DFT results

At the r²SCAN level, GaN:Mg (P6_3mc, N_Mg = 6.1×10²⁰ cm⁻³, substitutional on 1.39% of the Ga sublattice) (neutral dopants on a regular lattice, r2SCAN cell of the dopant-free crystal, SOC off) (remark: not checked against measurements) shows a dopant scattering potential for holes (rms matrix element times cell volume, between states 0.40 Å⁻¹ apart and 0.08 eV from the band edge) of 45 eV Å³.

At the r²SCAN+rVV10 level, the reaction C2H5S* → C2H4 + S* + H* at a full inhibitor layer of ethanethiol (bound by EtSH + OH* → C2H5S* + H2O; 3.3 per nm²) on OH-terminated amorphous HfO2 (6.7 OH nm⁻²) (cell footprint 1.19 nm²) (remark: one patch of a glass that a learned potential made; the reference surface relaxed to a lower form) shows a Bader charge of the reacting O atom at the transition state of -1.31 e, a Bader charge of the reacting S atom at the transition state of -1.02 e and a Bader charge of the reacting H atom at the transition state of 0.48 e.

At the ωB97M-V//ωB97X-D3(BJ) level, gaseous Si(NH2)(NMe2)2 (name: amidobis(dimethylamido)silicon) shows a change in the cation's energy on relaxing from the neutral's geometry of -1.37 eV and a change in the anion's energy on relaxing from the neutral's geometry of -0.86 eV.

According to optB88-vdW//r²SCAN+rVV10, the reaction O-H* + SnCl4 → O-SnCl3* + HCl on methylated amorphous SiO2 as a model for SiOCH, with 2.8 Si–CH3 nm⁻² and 1.4 OH nm⁻² (cell footprint 1.45 nm²) (remark: not checked against measurements; one patch of a glass that a learned potential made; the slab may have a lower form) has a reaction energy (from the separated reactants to the adsorbed products) of -0.19 eV, a reaction energy (from the separated reactants to the separated products) of 0.19 eV and a desorption energy of the gaseous product of 0.39 eV.

At the binary-encounter-Bethe (BEB) theory on Hartree-Fock orbitals with an ωB97M-V threshold level, gaseous Ca(O2CH)2 (name: bis(formato)calcium) (remark: not checked against measurements) shows an electron-impact ionization rate coefficient (Maxwellian electrons, kT = 2 eV) of 1.3e-16 m³/s, an electron-impact ionization rate coefficient (Maxwellian electrons, kT = 3 eV) of 1.3e-15 m³/s, an electron-impact ionization rate coefficient (Maxwellian electrons, kT = 5 eV) of 1e-14 m³/s and an electron-impact ionization rate coefficient (Maxwellian electrons, kT = 10 eV) of 6.2e-14 m³/s.

At the HSE06 level, an N vacancy near the interface of pseudomorphic Al0.25Ga0.75N on GaN(0001) (0.9 Å into the GaN from interface 2, the N face, (000-1), of GaN against Al0.25Ga0.75N, at a site bonded to 1 Al + 3 Ga) (remark: one site in one model; a metastable level; this method missed its lab check; includes rebonding) shows a vertical level above valence band of GaN (charge +3 to +2) of 1.64 eV, a relaxation energy after the vertical transition (charge +3 to +2) of 1.01 eV, a vertical level above valence band of GaN (charge +2 to +3) of -0.33 eV, a relaxation energy after the vertical transition (charge +2 to +3) of 0.96 eV and a mass-weighted displacement ΔQ between the charge states (+3/+2) of 4.1 amu^½ Å.

At the PBEsol ΔSCF on r²SCAN+rVV10 geometries level, an O atom (in OS; bonded to S, and to Ru of the surface) of reacted SOCl2 (split into OS (on Ru) and 2 × Cl (on Ru)) on Ru(0001) surface with a 1/4 ML p(2×2) oxygen adlayer in hcp hollow sites (coverage = 0.99/nm2) (remark: other products may be lower) shows a core-level O 1s binding energy (from the Fermi level, calibrated to one measured line) of 530.15 eV.

According to DD-PBE0, an O vacancy in amorphous Ga-Zn oxide (Ga:Zn = 1:1) (162-atom sample no. 8) (remark: a learned potential made the glass; not checked against measurements) has a transition level below conduction band (+2/0, between each charge's most stable site) of 0.34 eV.

According to r²SCAN, P at the coincidence interface of Ru(0001) with β-Si3N4(0001) (1 solute per 1.58 nm², 25:3 surface unit cell match, twist angle 30°, Si3N4 strain 2.6% and 2.6%) (remark: not checked against measurements; an idealized interface, with no sites tried inside the Si3N4; includes a transfer of charge that parted faces wouldn't have) has a free-surface segregation energy from a substitutional site in bulk Ru (negative if bound) (solute on the Si3N4 fracture surface) of -0.57 eV.

According to DLPNO-CCSD(T)/CBS//B3LYP-D4 plus ωB97M-V/SMD solvation, Si–Cl bond scission by HF2⁻(aq) in the SiH(SiH3)2–Cl cluster representing a halogen-etched Si surface (3 added explicit waters, c(etchant) = 1 mol/L, along the associative path) (remark: this method missed its lab check) has a Gibbs energy of the reactant complex relative to the separated reactants (25 °C) of 22.3 kJ/mol, a Gibbs energy of the intermediate relative to the separated reactants (adduct, 25 °C) of -3.8 kJ/mol and a Gibbs energy of the product complex relative to the separated reactants (25 °C) of -22.8 kJ/mol.

According to PBEsol, ZrO2, tetragonal, S.G. P42/nmc, cation sites 3.12% Sr and 3.12% W (0 GPa, Zr30SrWO64 quasirandom supercell, single configuration) (remark: not checked against measurements) has a calculated band gap (counting any defect levels) of 2.94 eV.

According to scalar-relativistic r²SCAN, the isolated neutral Sc–Kr diatomic system (lowest-energy state found, μ > 0 for Kr(δ+) polarity) has a dipole moment (0.25 Å apart) of 0.38 D, a dipole moment (0.3 Å apart) of 2.73 D, a dipole moment (0.35 Å apart) of 1.60 D, a dipole moment (0.4 Å apart) of 0.22 D, a dipole moment (0.45 Å apart) of 0.32 D and a dipole moment (0.5 Å apart) of 0.66 D.

According to PBEsol ΔSCF on r²SCAN+rVV10 geometries, a surface O atom (bonded to H, and to Zr of the adsorbate; accepting an H bond from O, donating an H bond to O; 1.5 Å below the adsorbate-free surface's top heavy atom) beside the adsorbed product of the step O-Zr(NEtMe)3* + H2O → O-Zr(NEtMe)2(OH)* + HNEtMe (earlier: Zr(NEtMe)4 binds at O-H and loses NEtMe as HNEtMe) on amorphous InGaZnO4 with a surface OH density of 6.9 nm⁻² (coverage = 0.86/nm2) (remark: its lab check passed, but had no case like this; one small patch, and a learned potential made the glass; the surface is metastable, as it has a lower form; the product may have lower forms) has a core-level O 1s binding energy (from the vacuum level of the adsorbate-free surface, calibrated to one measured line) of 535.49 eV and a core-level O 1s binding-energy shift (relative to the substrate's own line) of 0.85 eV.

At the LC-ωPBE-D3(BJ)/SMD//B3LYP-D4 with no outer waters level, the aqueous conversion of [MoO2(C2H4NO2)(C2H5NO2)(OH)] (distorted octahedral, singlet, ligand bound by 1 amine N and 2 carboxyl O, protonated at amine N) to [MoO2(C2H5NO2)2(OH)2] (octahedral, singlet, ligand bound by 2 carboxyl O, protonated at amine N ×2) (balanced by liquid water; ligand, in any protonation state: glycinate) (remark: not checked against measurements) shows a standard Gibbs energy change at 25 °C of 39.8 kJ/mol.

According to PBEsol ΔSCF on r²SCAN+rVV10 geometries, a Cl atom (in Cl3MoO; bonded to Mo, and to 2 Co of the surface) of the adsorbed product of the step MoOCl4 → MoOCl3* + Cl* on bare (0001)-oriented cobalt surface (coverage = 1.19/nm2) (remark: not checked against measurements; the product may have lower forms) has a core-level Cl 2p3/2 binding-energy shift (relative to Cl bonded to Mo in gaseous MoOCl4, after adding the adsorbate-free surface's work function) of -2.06 eV.

At the PBEsol level, wurtzite-type Al0.75Sc0.25N with calcium substituted on 8.33% and hafnium on 8.33% of the cation sites (0 GPa, Al28Sc12Hf4Ca4N48 quasirandom supercell, single configuration) shows a longitudinal sound speed along c at open circuit of 7.43 km/s.

According to RPBE, the Σ21 (111) twist grain boundary in fcc Au (remark: the same calculation in r2SCAN missed its lab check; sensitive to the k-points) has a grain boundary energy of 0.135 J/m².

According to RPBE, the Ti_Mo-V_Mo complex in Mo (space group Im-3m) (at the energy minimum of the migration path) (remark: a rival form or path lies close; the same calculation in PBEsol missed its lab check) has a lowest principal value of the elastic dipole (positive if it expands the crystal) of -8.9 eV, a middle principal value of the elastic dipole (positive if it expands the crystal) of -8.6 eV and a highest principal value of the elastic dipole (positive if it expands the crystal) of -8.5 eV.

According to r²SCAN+rVV10, Pca2₁ Hf0.5Zr0.5O2 with 6.25% Yb on cation sites, compensated by vacancies on 1.56% of O sites (no applied stress, random alloy modelled by one Hf15Zr15Yb2O63 SQS, single-domain, axis convention: 1 the longest axis, 3 parallel to P on the fluorite-referenced branch) (remark: not checked against measurements) has an elastic constant C44 of 87 GPa, an elastic constant C55 of 84 GPa and an elastic constant C66 of 120 GPa.

According to rev-vdW-DF2, Cu–Cl bond scission of CuCl* to Cu* + Cl* over the Al termination of θ-CuAl2(001) (remark: this method puts whole depositions too far uphill; the surface itself rearranges) has a reaction energy (each species adsorbed separately) of 0.01 eV.

At the rev-vdW-DF2//r²SCAN+rVV10 level, the reaction InCH3(g) → InCH3* (adsorption of a growth species) on (2×4) mixed-dimer phase of the bare InP(001) surface (cell cross-section 2.77 nm² parallel to the surface) (remark: not checked against measurements; includes a rearrangement of the surface) shows an adsorption energy (negative if bound) of -1.37 eV.

According to HSE06 ΔSCF on r²SCAN+rVV10 geometries, a C atom (in CH3; bonded to 3 H, and to O of the surface) of reacted CH2 (turned into CH3 (with H from the slab, on O)) on amorphous Al2O3 with 7.2 OH per nm² (coverage 0.90 per nm²) (remark: not checked against measurements; one small patch, and a learned potential made the glass; the surface is metastable, as it has a lower form; other products may be lower) has a core-level C 1s binding-energy shift (relative to C bonded to 4 H in gaseous CH4) of 0.91 eV.

At the r²SCAN level, one chlorine atom introduced into the amorphous Ta36Si14N50 structure (in one cell, at the most stable site, with nearby atoms Ta 2.62, Ta 2.82, Si 2.86, N 2.87, N 2.89, N 2.90, Ta 2.95, Ta 2.97, Ta 3.25 Å away, without zero-point energy) (remark: not checked against measurements; a most stable site has a host atom moved to another place, and a lower one may have been missed; a learned potential made the glass) shows a solution energy at the most stable site (per atom, from Cl2 gas) of -0.77 eV.

According to r²SCAN, tetragonal (P42/nmc) ZrO2 with uncompensated O vacancies on 3.12% of the O sites (lattice-matched to the (001) plane of the polar phase at 0% biaxial strain, in its own lowest-energy orientation, Zr32O62 supercell) (remark: not checked against measurements) has a mean optical permittivity of 5.50.